First-principles data

The (100) surface of Cs2SnCl4Br2 (space group I4/mmm) (3.8 Å film) was studied in DFT-LDA (remark: doubtful: it includes the strain energy of another functional's geometry), where its surface energy per unit area equals 0.18 J/m2. A (110) slab of orthorhombic V$_{2}$FeGa (space group Ama2, no. 40) (3.7 Å film) was studied in HSE06 hybrid DFT (remark: doubtful: it includes the strain energy of another functional's geometry), where its surface energy per unit area equals 2.21 J/m2. Within MACE-MPA-0 (machine-learned potential), a (11$\bar{2}$0) slab of hexagonal CoCu$_{3}$ (space group P$\bar{6}$m2, no. 187) (3.7 Å film) is found to have a surface energy per unit area of 1.73 J/m2. The (10-10) face of beta1-K2UF6 (11.3 Å film) was studied in HISS (remark: doubtful: it includes the strain energy of another functional's geometry), where its surface energy per unit area equals 0.30 J/m2. A (11$\bar{2}$0) slab of rhombohedral NiCu$_{3}$ (space group R$\bar{3}$m, no. 166) (5.0 Å film) was studied in EAM (force field), where its surface energy per unit area equals 2.45 J/m2. Within r2SCAN meta-GGA, the (101) surface of Zr2Ni2Sb (space group P4/mbm) (9.6 Å film) is found to have a surface energy per unit area of 1.72 J/m2. A (110) slab of orthorhombic In$_{2}$AlAs$_{3}$ (space group Cmc2$_{1}$, no. 36) (4.1 Å film) was studied in r2SCAN meta-GGA, where its surface energy per unit area equals 0.50 J/m2. A (11$\bar{2}$0) slab of hexagonal LaZnSi (space group P$\bar{6}$m2, no. 187) (23.0 Å film) was studied in HSE06 hybrid DFT (remark: doubtful: it includes the strain energy of another functional's geometry), where its surface energy per unit area equals 1.35 J/m2. Within HSE06 hybrid DFT, a (11$\bar{2}$0) slab of rhombohedral Mg$_{2}$LaAu$_{4}$Zn (space group R$\bar{3}$m, no. 166) (9.0 Å film) (remark: doubtful: it includes the strain energy of another functional's geometry) is found to have a surface energy per unit area of 0.91 J/m2. The (110) surface of Ru3Pt5 (space group P4/mmm) (7.7 Å film) was studied in r2SCAN meta-GGA, where its surface energy per unit area equals 2.45 J/m2. A (11$\bar{2}$0) slab of trigonal SrCoAsO$_{6}$ (space group P312, no. 149) (9.7 Å film) was studied in DFT (PBEsol), where its surface energy per unit area equals 0.77 J/m2. A (001) slab of cubic Ba$_{2}$P (space group Fd$\bar{3}$m, no. 227) (6.6 Å film) was studied in DFT (PBEsol), where its surface energy per unit area equals 0.32 J/m2. A (010) slab of monoclinic In$_{3}$NAsSb (space group Cm, no. 8) (4.1 Å film) was studied in DFT (PBEsol), where its surface energy per unit area equals 0.40 J/m2. A (100) slab of monoclinic Sr$_{2}$AgAl (space group P2$_{1}$/m, no. 11) (11.9 Å film) was studied in r2SCAN meta-GGA, where its surface energy per unit area equals 0.53 J/m2. A (010) slab of monoclinic ordered In$_{0.5}$Al$_{0.5}$Se (space group C2/c, no. 15) (12.1 Å film) was studied in r2SCAN+rVV10, where its surface energy per unit area equals 0.34 J/m2. Within HSE06 hybrid DFT, a (010) slab of orthorhombic La$_{3}$Bi$_{2}$Te (space group Immm, no. 71) (9.8 Å film) (remark: doubtful: it includes the strain energy of another functional's geometry) is found to have a surface energy per unit area of 0.46 J/m2. Within HSE06 hybrid DFT, a (100) slab of orthorhombic ordered In$_{0.8}$Al$_{0.2}$As$_{0.2}$Sb$_{0.8}$ (space group Imm2, no. 44) (9.0 Å film) is found to have a surface energy per unit area of 0.46 J/m2. A (100) slab of orthorhombic Ba$_{2}$AuSe (space group Cmcm, no. 63) (11.3 Å film) was studied in HSE06 hybrid DFT (remark: doubtful: it includes the strain energy of another functional's geometry), where its surface energy per unit area equals 0.55 J/m2. Within optB88-vdW, a (110) slab of monoclinic Ca$_{3}$Pd$_{2}$As$_{4}$ (space group C2/m, no. 12) (8.1 Å film) (remark: doubtful: it includes the strain energy of another functional's geometry) is found to have a surface energy per unit area of 0.86 J/m2. A (110) slab of tetragonal ZrTaRu (space group I4mm, no. 107) (11.3 Å film) was studied in DFT (PBEsol), where its surface energy per unit area equals 2.40 J/m2. Within optB88-vdW, a (10$\bar{1}$0) slab of trigonal V$_{2}$W$_{7}$ (space group P$\bar{3}$m1, no. 164) (15.2 Å film) (remark: doubtful: it includes the strain energy of another functional's geometry) is found to have a surface energy per unit area of 3.63 J/m2. A (001) slab of tetragonal Ir$_{2}$NiO$_{6}$ (space group P4$_{2}$/mnm, no. 136) (13.9 Å film) was studied in r2SCAN meta-GGA (remark: doubtful: it includes the strain energy of another functional's geometry), where its surface energy per unit area equals 2.67 J/m2. Within PET-OMat-S (machine-learned potential), the (001) surface of Y2NiF8 (space group C2/m) (8.6 Å film) is found to have a surface energy per unit area of 0.58 J/m2. Within vdW-DF-cx, the (10-11) surface of Sc6ReO12 (space group R-3) (11.7 Å film) (remark: doubtful: it includes the strain energy of another functional's geometry) is found to have a surface energy per unit area of 1.59 J/m2.